Computed values

DFT (LDA) run on Sc2N in P63mc (remark: without LO-TO splitting) finished: highest-frequency Γ mode without LO–TO splitting = 490 1/cm
hybrid DFT (HSE06) run on CaSr₃Cl₈ in I4/mmm (remark: without LO-TO splitting) finished: highest-frequency Γ mode without LO–TO splitting = 212 1/cm